Q: What does scalar-relativistic r2SCAN give for an isolated neutral N–Se atom pair (lowest-energy electronic solution found, interaction potential in units of the bare nucleus–nucleus Coulomb energy) (remark: not checked against measurements)?
A: The ratio of the interatomic potential to the unscreened nuclear Coulomb repulsion at 1.5 Å is -0.00139.

Task: estimate the r2SCAN+rVV10 result for Li and Nb co-doped wurtzite GaN (12.5% and 12.5% of cation sites, respectively) (0 GPa, Ga₃₆Li₆Nb₆N₄₈ quasirandom supercell, single configuration).
Answer: unit-cell volume per cation site 23.24 Å³, c/a axial ratio 1.569 and mean u parameter 0.3933

Q: What does r²SCAN give for an O interstitial in Zr₂Si (I4/mcm) (remark: not checked against measurements)?
A: The defect formation energy relative to the lowest-energy O site at the Zr-rich limit where a native defect becomes spontaneous is 0.00 eV, the defect formation energy relative to the lowest-energy O site at the Si-rich limit where a native defect becomes spontaneous is 0.00 eV and the E_f − E_f,min for O sites at mid-range chemical potentials is 0.00 eV.

Task: estimate the ωB97M-V//ωB97X-D3(BJ) result for the gas-phase reaction Pt(OH)⁻ → Pt⁻ + OH (remark: not checked against measurements).
Answer: 0 K dissociation energy 2.89 eV

Q: What does HSE06 on r2SCAN geometries give for an O atom (bonded to 1 In, 1 Ga and 1 Zn; to 1 In, 2 Ga and 1 Zn without the defect; 2.27 Å from the defect) at an O vacancy (charge +2; the missing O was bonded to 1 Ga and 3 Zn; nearest metals Zn at 2.2 Å, Zn at 2.4 Å, Ga at 2.7 Å, Zn at 2.9 Å and In at 3.5 Å) in amorphous In-Ga-Zn-O (In:Ga:Zn = 1:2:1) (remark: such values missed their lab check; a learned potential made the glass)?
A: The ¹⁷O quadrupole coupling C_Q (eQV_zz/h) is 5.02 MHz.

Q: What does harmonic transition-state theory on rev-vdW-DF2 give for Al–H bond scission of AlH* to Al* + H* over Ru(0001) (remark: this method missed its lab check on barriers)?
A: The log10 of the backward rate constant in site⁻¹ s⁻¹ at 300 °C and unit coverages is 11.4.

Task: estimate the ωB97X-D3(BJ) result for the gas-phase ligand exchange Ir(acac)(CO)2 + SiH3N(CH3)2 → Ir(N(CH3)2)(CO)2 + SiH3OC(CH3)(CHC(CH3)(O)) (acac: acetylacetonate).
Answer: length of the reacting Ir–O bond in the first reactant 2.04 angstrom, first-reactant Mayer bond order for the Ir–O bond that undergoes reaction 0.94, Hirshfeld atomic charge on iridium in reactant 1 0.09 e, bond distance d(Si–N) (reactant 2, reacting bond) 1.72 angstrom, BO_Mayer(Si–N) of the reacting bond in reactant 2 1.11 and Hirshfeld partial charge on the Si atom of the second reactant 0.34 e

Task: estimate the harmonic transition-state theory on r2SCAN+rVV10//rev-vdW-DF2 result for the surface reaction MoOBr₃_ads → MoBr₃_ads + O_ads on Mo(110) with 8.0 × 10¹⁴ cm⁻² of preadsorbed O (supercell area of 1.12 nm²) (remark: the same calculation in rev-vdW-DF2 missed its lab check on clean surfaces' barriers; the layer rearranges into a higher form than its reference, and a lower one may exist; the barrier may be far too high, as the top wasn't joined to the reactant; no saddle, as the path falls straight to the products; may be too fast, as any rise to the separated fragments isn't counted).
Answer: log10 of the forward rate coefficient in s⁻¹ at 200 °C 6.4, log10 of the forward rate coefficient in s⁻¹ at 300 °C 7.4 and log10 of the forward rate coefficient in s⁻¹ at 400 °C 8.1

Q: What does harmonic transition-state theory on rev-vdW-DF2 give for the reaction CH2NC* → CH2* + CN* on W(110) (remark: this method missed its lab check on barriers)?
A: The log10 of the forward rate coefficient in s⁻¹ at 200 °C is 8.0, the log10 of the forward rate coefficient in s⁻¹ at 300 °C is 8.9, the log10 of the forward rate coefficient in s⁻¹ at 400 °C is 9.6 and the log10 of the backward rate constant in site⁻¹ s⁻¹ at 300 °C and unit coverages is -4.8.

Task: estimate the LAK ΔSCF on r2SCAN geometries result for an O atom (neighbours Ga at 1.81 Å (which has 4 O), Ga at 1.85 Å (4 O), Zn at 1.95 Å (4 O)) in amorphous In-Ga-Zn-O (In:Ga:Zn = 2:1:2) (pristine, quenched model 1) (remark: not checked against measurements; a learned potential made the glass).
Answer: oxygen 1s core-level binding energy minus its mean value in the film without defects 0.39 eV

Task: estimate the optB88-vdW//rev-vdW-DF2 result for CH₃N(C)CH₂CH(CH₃)O* + O* → CH₃N(C)CH₂CH(CH₂)O* + OH* on Ni(111) (remark: not checked against measurements).
Answer: reaction energy with each species adsorbed separately 0.84 eV

Q: What does DD-PBE0 give for oxygen vacancy in amorphous In–Ga–Zn–O (In:Ga:Zn = 3:1:2) (remark: a learned potential made the glass; not checked against measurements; only 13 of 28 sites gave a value; in r2SCAN it would probably ionise first at most sites; a larger cell would probably lower r2SCAN's barrier at most sites)?
A: The SD over sites of the lowest one-hop vacancy diffusion barrier, charge state 0 is 0.41 eV.

Task: estimate the CCSD(T)//ωB97X-D3(BJ) result for the dissociation of CF₃CHO into CF₂CHO and F in the gas phase (parent molecule: trifluoroacetaldehyde) (remark: not checked against measurements).
Answer: 0 K bond dissociation energy 4.93 eV

Task: estimate the ωB97M-V without VV10//ωB97X-D3(BJ) result for gaseous ZrCpMe (name: (cyclopentadienyl)(methyl)zirconium).
Answer: electric dipole moment 1.79 D

Task: estimate the r²SCAN result for Si(210) surface (Fd3̄m) (slab thickness 18.2 Å, relaxed 1×1 surface cell, interlayer spacing at the cut 0.61 Å, Si at a depth of 1.04 Å from the outermost atom).
Answer: out-of-plane displacement Δz from the bulk site (positive outward) 0.05 angstrom, displacement parallel to the surface from the ideal bulk site 0.30 angstrom, Bader charge -0.04 e and nearest-neighbor Si-Si distance 2.348 angstrom

Q: What does harmonic transition-state theory on r2SCAN+rVV10//rev-vdW-DF2 give for the decomposition of *CCHCHC to *CHCHC and *C on O-modified Ir(111) (O adatom coverage 3.9 nm⁻²) (supercell area of 1.03 nm²) (remark: the same calculation in rev-vdW-DF2 missed its lab check on clean surfaces' barriers)?
A: The log10 of the forward rate coefficient in s⁻¹ at 200 °C is -5.2, the log10 of the forward rate coefficient in s⁻¹ at 300 °C is -2.0, the log10 of the forward rate coefficient in s⁻¹ at 400 °C is 0.3 and the log10 of the backward rate constant in site⁻¹ s⁻¹ at 300 °C and unit coverages is 4.3.

Task: estimate the HSE06 on r2SCAN geometries result for InGaZnO4 (R3m) with Sb on 11.1% of the Ga sites (1.4×10²¹ cm⁻³) (crystal with Ga and Zn in separate layers, periodic array of neutral dopants, at the undoped r2SCAN lattice, no spin-orbit coupling) (remark: not checked against measurements).
Answer: calculated in-gap impurity band centroid above the valence band edge 2.23 eV, calculated bottom of the impurity band in the band gap, measured from the valence band maximum 1.78 eV, calculated upper edge of the dopant-induced band in the gap with respect to the valence-band maximum 2.33 eV, degree of filling of the impurity band in the forbidden gap 100 %, Sb contribution to the impurity band in the band gap 32 % and weight on the first coordination shell of Sb of the impurity band (IB) within the bandgap 48 %

Task: estimate the r²SCAN result for the bcc Mo(110) / 4 atomic planes of hcp Ru(0001) / bcc Mo(110) junction (listed from the bottom up, matched at 14:15:14 surface cells, strained by up to 1.8%, each crystal's close-packed rows turned from the last one's by 11° then 11°) (remark: an idealized interface).
Answer: d_interlayer (Ru/top Mo) 2.27 angstrom and min. Ru-Mo bond distance (Ru to top Mo) 2.43 angstrom

Task: estimate the TASK result for N-decorated O vacancy near the interface of amorphous SiO₂ on amorphous InGaZnO₄ (depth in a-InGaZnO₄ = 1.3 Å, relative to interface 1) (remark: one site in one model; a metastable level in HSE06; the glass itself may hold the carrier; includes a wider rearrangement of the stack; the same calculation in HSE06 missed its lab check).
Answer: thermodynamic charge-state transition energy (+2/+1) measured from the valence band top of amorphous InGaZnO₄ 0.87 eV

Q: What does transition-state theory on optB88-vdW//r2SCAN+rVV10 (no better than guessing on published processes) give for the initial uptake of Mo(C6H6)2 with no inhibitor on bare Mo(110) versus methylated amorphous SiO2 (a model of SiOCH), with 2.8 Si-CH3 and 1.4 OH per nm² (precursor at 10 Pa) (remark: r2SCAN+rVV10 missed its lab check on sticking probabilities; first steps on ideal surfaces, not a film's selectivity; one patch of a glass that a learned potential made; the slab may have a lower form; this approach missed its lab check on selectivity; uptake on Mo(110) may be too high; uptake on SiOCH may be too low)?
A: The log10[uptake rate on Mo(110) / uptake rate on SiOCH] at 150 °C is 10.6.

Q: What does r²SCAN give for Se_As at the (111) intrinsic stacking fault in AlAs (F4̄3m) (charge state +1)?
A: The Bader charge of Se at the site nearest the fault plane is -1.59 e, the nearest-neighbor distance of Se on the site nearest the fault plane is 2.557 angstrom, the Bader charge of Se far from the fault is -1.59 e and the d_NN(Se) far from the fault is 2.556 angstrom.

Q: What does r2SCAN+rVV10 give for tetragonal (P42/nmc) ZrO2 with Zn on 3.12% of the cation sites and compensating vacancies on 1.56% of the O sites (clamped to the polar phase's (001) plane at -2% biaxial strain, in its own lowest orientation, one quasi-random Zr31ZnO63 cell)?
A: The mass density is 6.077 g/cm3 and the effective polar phonon frequency is 218 cm⁻¹.

Task: estimate the LAK ΔSCF on r2SCAN geometries result for an O atom (neighbours Ga at 1.81 Å (which has 4 O), Zn at 1.92 Å (4 O), In at 2.23 Å (5 O); 3.45 Å from the defect) at an O vacancy (charge 0; the missing O was bonded to 2 In and 2 Zn; nearest metals In at 1.7 Å, In at 2.2 Å, Zn at 2.2 Å, Zn at 2.6 Å and In at 3.4 Å) in amorphous In-Ga-Zn oxide (In:Ga:Zn = 4:2:3) (remark: not checked against measurements; a learned potential made the glass).
Answer: oxygen 1s core-level binding energy minus its mean value in the film without defects -0.27 eV

Task: estimate the transition-state theory on HSE06-D3(BJ)//r2SCAN+rVV10 result for tris(acetylacetonato)ruthenium adsorbed on amorphous TiO2 with 4.1 OH per nm² (1.46 nm² cell) (remark: not checked against measurements; a lower, reacted state exists; one patch of a glass that a learned potential made).
Answer: Arrhenius E_a for molecular desorption at 250 °C 1.59 eV, base-10 logarithm of the rate constant for desorption of the intact molecule in s⁻¹ at 150 °C 1.5, base-10 logarithm of the rate constant for desorption of the intact molecule in s⁻¹ at 250 °C 5.1, base-10 logarithm of the rate constant for desorption of the intact molecule in s⁻¹ at 350 °C 7.6 and base-10 logarithm of the rate constant for desorption of the intact molecule in s⁻¹ at 450 °C 9.3

Task: estimate the RPBE//rev-vdW-DF2 result for the reaction Al(N(CH3)2)Cl2* → Al(N(CH3)2)Cl* + Cl* on Al-terminated γ-TiAl(110).
Answer: activation energy (E_a) relative to the adsorbed reactant state 0.24 eV and transition-state level on the energy profile, with the gas-phase reactant as zero -1.09 eV

Task: estimate the HSE06 on r2SCAN geometries result for an H atom (neighbours In at 1.80 Å (which has 4 O), Zn at 1.93 Å (4 O); nearest O at 2.69 and 2.73 Å) at an O vacancy holding one H (charge -1; as H on metal; the missing O was bonded to 2 In and 2 Zn; nearest metals In at 2.0 Å, Zn at 2.0 Å, In at 2.5 Å, Zn at 2.8 Å and Ga at 3.6 Å) in amorphous InGaZnO₄ (remark: such values missed their lab check, which had only other elements; a learned potential made the glass; it may ionize in a larger cell; metals trap two of the electrons, and in HSE06 such forms are almost never as stable as charge +1).
Answer: ²H quadrupole coupling constant C_Q 0.048 MHz and asymmetry parameter of the nuclear quadrupole interaction 0.39

Q: What does harmonic transition-state theory on optB88-vdW//rev-vdW-DF2 give for the reaction Ni(NO)* → Ni* + NO* on Ni-terminated δ-Ni2Si(100) (axes b < a < c) (remark: the same calculation in rev-vdW-DF2 missed its lab check on barriers; an earlier saddle may be higher)?
A: The log10 of the forward rate coefficient in s⁻¹ at 200 °C is 8.0, the log10 of the forward rate coefficient in s⁻¹ at 300 °C is 8.7, the log10 of the forward rate coefficient in s⁻¹ at 400 °C is 9.1 and the log10 of the backward rate constant in site⁻¹ s⁻¹ at 300 °C and unit coverages is 9.7.

Q: What does PBEsol ΔSCF on r2SCAN+rVV10 geometries give for an O atom (bonded to C; one of 3 alike) of intact adsorbed dicobalt hexacarbonyl tert-butylacetylene on bare RuAl(110) (coverage 1.00 per nm²) (remark: not checked against measurements; at best metastable, as a reacted form is lower)?
A: The core-level O 1s binding-energy shift (relative to O bonded to C in gaseous CCTBA, after adding the adsorbate-free surface's work function) is -1.83 eV.

Task: estimate the PBE0-D3(BJ)//ωB97X-D3(BJ) result for the gas-phase oxidative addition Rh(C2H4)Cp + H2 → RhH2(C2H4)Cp (remark: the same calculation in ωB97M-V missed its lab check on activation energies).
Answer: relative enthalpy ΔH of the singlet TS in step 2 of 2 at 298 K (separated reactants as zero) -68.9 kJ mol⁻¹

Q: What does HSE06 give for Sn-substituted Pca2₁ HfO₂, 6.25% of cation sites (0 GPa, Hf₃₀Sn₂O₆₄ quasirandom supercell, single configuration) (remark: not checked against measurements)?
A: The Hill bulk modulus, B_H is 192 GPa and the Hill average of the shear modulus, μ_H is 113 GPa.

Q: What does HSE06-D3(BJ)//r2SCAN+rVV10 give for the reaction O-H* + NbCl5 → O-NbCl4* + HCl (first ligand exchange) on α-cristobalite SiO2(101) with 4.9 single silanols per nm² (1.63 nm² cell) (remark: not checked against measurements)?
A: The reactant E_ad (negative for exothermic adsorption) is -1.12 eV, the energy of the separated products relative to the separated reactants is -0.69 eV, the reaction energy at the best site found, after byproduct desorption and relative to the separated reactants is -0.60 eV, the ΔE_rxn from separated reactants to products still adsorbed on the surface is -1.05 eV and the energy of desorption of the volatile reaction product is 0.36 eV.

Q: What does r2SCAN+rVV10//rev-vdW-DF2 give for solid Al2(tBu)4(N2H4)(N2H2) (molecular crystal, space group C2/c, 2 formula units per primitive cell) (remark: the same calculation in rev-vdW-DF2 missed its lab check on differences between like compounds)?
A: The ΔE_sub (static, no vibrations) is 205.6 kJ mol⁻¹ and the molar enthalpy of sublimation at T = 298 K, taken as the electronic sublimation energy minus 2RT is 200.6 kJ mol⁻¹.